Q: What does MACE-MPA-0 (machine-learned potential) give for LaO2SbY in #107?
A: The compression modulus is 75 GPa.